Calculated properties

InAl7N8 (space group Cm), +1.6% uniaxial strain along [100]; PBEsol; cell parameter a 21.44 Å; b-axis length 3.148 Å; unit-cell edge length c 5.475 Å; density 3.877 g cm⁻³; average nearest-neighbor distance ⟨d$_{NN}$⟩ 1.907 Å; d$_{min}$(In–first shell) 2.071 Å